First-principles data

According to GFN1-xTB (tight binding), PbSiGe6 (Amm2, #38) (-0.8% uniaxial strain along [010]) (remark: doubtful: the k-mesh, or the interpolation on it, may be too coarse) has a mean density of states in a window of roughly ±0.2 eV centred on E_F of 0.064 states/eV per atom.
At the SCAN level, In2AlBC2 (P-6m2, #187) (at 2 GPa) shows a mean density of states in a window of roughly ±0.2 eV centred on E_F of 0.281 states/eV per atom.
At the AM05 level, Ta2W3C2N3 (Pm) shows a mean density of states in a window of roughly ±0.2 eV centred on E_F of 0.195 states/eV per atom.
At the DFT-PBEsol level, Zr6Al2CO (C2/m) (+1.2% biaxial strain in the (001) plane) shows a mean density of states in a window of roughly ±0.2 eV centred on E_F of 0.636 states/eV per atom, a ΔE vs. the undeformed cell of 3.917 meV per atom and an average in-plane stress (σ_xx + σ_yy)/2 (tensile > 0) of 3.042 GPa.
According to DFT-r2SCAN, TaMoCo4 (F-43m, #216) has a mean density of states in a window of roughly ±0.2 eV centred on E_F of 1.650 states/eV per atom.
According to PBE+D3(BJ), La3Ag (P63/mmc, #194) (at 3 GPa) has a mean density of states in a window of roughly ±0.2 eV centred on E_F of 1.187 states/eV per atom.
According to revTPSS, ZrMo3N4 (P-3m1) (at 6 GPa) has a mean density of states in a window of roughly ±0.2 eV centred on E_F of 0.374 states/eV per atom.
According to DFT-r2SCAN, TiSi (Pm-3m) has a mean density of states in a window of roughly ±0.2 eV centred on E_F of 1.437 states/eV per atom, a mean Fermi speed of 2.596 10⁵ m/s and a ΔE (vs. Pnma phase) of 578.5 meV per atom.
At the DFT (LDA) level, CoCu (P63/mmc) shows a mean density of states in a window of roughly ±0.2 eV centred on E_F of 1.047 states/eV per atom, a mean Fermi speed of 3.067 10⁵ m/s, a spin polarization near the Fermi level of -64.48 % and a maximum local spin moment of 1.507 μB.
According to rSCAN, Pt2Ni2GeSi3 (Pm, #6) has a mean density of states in a window of roughly ±0.2 eV centred on E_F of 0.234 states/eV per atom.
According to SCAN, CuGaOS (P3m1, #156) has a mean density of states in a window of roughly ±0.2 eV centred on E_F of 0.273 states/eV per atom and a mean Fermi speed of 3.962 10⁵ m/s.
According to rev-vdW-DF2, Hf2WS3Te3 (Cm, #8) has a mean density of states in a window of roughly ±0.2 eV centred on E_F of 0.552 states/eV per atom.